BaMg$_2$O$_{14}$Si$_4$Sr$_3$ [Cm] by HSE06 hybrid DFT → energy of mixing from Ba2MgSi2O7 and Sr2MgSi2O7 in the P-421m structure 1.385 meV/atom